{"formula": "Zn–O bond scission in Zn(OH)(H2O)2–OZn(OH)(H2O)2 by the HF2⁻ ion in water (cluster model of In-, Ga-, Zn- or Sn-based oxides like IGZO or ITO)", "case": "pathway with the entering group first bound to the metal, at 1 M etchant with 3 more explicit waters", "xc": "r²SCAN-D4/SMD//B3LYP-D4", "remark": "this method missed its lab check; includes the metal's uptake of water; the metal may hold too few waters; forms with a further bridge, which can be much lower, were left out", "Gibbs free energy of the first intermediate (bond intact, new non-water ligand on the metal) relative to the separated reactants at 25 °C [kJ mol⁻¹]": -46.6, "Gibbs free energy of TS2 (Zn–F bond formation) relative to the separated reactants at 25 °C [kJ mol⁻¹]": -20.7, "G(INT2) − G(separated reactants) at 25 °C (bond intact, new non-aqua ligand on the metal) [kJ mol⁻¹]": -41.7, "Gibbs energy of the third transition state relative to the separated reactants (Zn-O forms and Zn-O breaks, 25 °C) [kJ/mol]": -2.4}